{"compound": "AlMe3 adsorbed on fluorinated monoclinic HfO2(-111), with 18.3 F per nm²", "system": "coverage 0.76 per nm², reacted: split into AlCH3 (on F) and C2H6 (unbound), 2 Al-C bonds opened and 1 C-C bond formed", "method": "rev-vdW-DF2//r2SCAN+rVV10", "remark": "not checked against measurements; counts from the monomer, though the vapour can be largely dimers; the surface is metastable, as it has a lower form; other products may be lower", "energy of reactive adsorption from the gas phase, negative for exothermic adsorption [eV]": -1.40}
{"compound": "HNEtMe adsorbed on α-cristobalite SiO2(101) with 4.9 single silanols per nm²", "system": "coverage 0.61 per nm², reacted: C3H10N (with H from the surface, unbound)", "method": "ωB97M-V//r2SCAN+rVV10", "remark": "the same calculation in r2SCAN+rVV10 missed its lab check; other products may be lower", "energy of reactive adsorption from the gas phase, negative for exothermic adsorption [eV]": -0.93}
{"compound": "SiH3(NMe2) adsorbed on bare Si(100), with buckled dimers (p(2×2))", "system": "coverage 0.85 per nm², reacted: split into SiH3 (on Si) and C2H6N (on Si), 1 Si-N bond opened", "method": "HSE06-D3//r2SCAN+rVV10", "remark": "the same calculation in r2SCAN+rVV10 missed its lab check; other products may be lower", "energy of reactive adsorption from the gas phase, negative for exothermic adsorption [eV]": -2.62}
{"compound": "CF on an a-Al₂O₃ surface with an OH density of 7.2 nm⁻²", "system": "coverage 0.90 per nm², reacted: split into C (on O) and F (on Al), 1 C-F bond opened", "method": "r2SCAN+rVV10", "remark": "not checked against measurements; one small patch, and a learned potential made the glass; the surface is metastable, as it has a lower form; other products may be lower", "energy of reactive adsorption from the gas phase, negative for exothermic adsorption [eV]": -2.46}
{"compound": "CF over a complete fcc-hollow H adlayer on Ru(0001)", "system": "coverage 0.99 per nm², reacted: CHF (with H from the surface, on Ru)", "method": "r2SCAN+rVV10", "remark": "not checked against measurements; other products may be lower", "energy of reactive adsorption from the gas phase, negative for exothermic adsorption [eV]": -4.22}